Compound	Symmetry	System	Theory	Remark	Result	measured
B4NP3	Pmm2	neutral Li interstitial, 32-atom cell	PBE+D3	doubtful	total spin moment per cell 0.000 μ_B; maximum local spin moment 0.000 μ_B	-
AuGaAl	#216	(110) surface plane, 8.6 Å slab	DFT-PBE	-	work function 4.57 eV	-
RbNaH2O2	Pm	-	DFT-PBEsol	-	length of lattice vector a 4.206 Å; b-axis lattice constant 4.027 Å; length of lattice vector c 5.922 Å	-
La2Zn6SnGe2	#38	-	PET-OMat-S (machine-learned potential)	-	E_f -0.42 eV atom⁻¹	-
PtNiGe2	#26	-	DFT (r2SCAN)	doubtful: it includes the strain energy of another functional's geometry	E_f -0.37 eV atom⁻¹	-
ScGaO3	#12	N_O (next to 1 Ga and 2 Sc), doped with 16.7% nitrogen	r²SCANh	-	theoretical energy gap between occupied and unoccupied states 1.766 eV; total spin moment per cell 1 μ_B; maximum local spin moment 0.583 μ_B	-
SnSiO4	-	(010)-oriented film, ~10 Å thick ({110} of the parent tetragonal lattice), outermost O replaced by Se	WC	-	theoretical bandgap energy 0.00 eV	-
galena (PbS)	#225	(110) surface plane, 8.5 Å slab	hybrid DFT (HSE06)	-	ionisation energy 5.14 eV	PbS (Fm-3m): ionisation energy = 5 eV (photoemission threshold)